Simulation summary

Sn$_{3}$S$_{5}$Te in P31m by LAK (remark: doubtful) -> m$_{h}$* (harmonic average over directions) 0.995 m0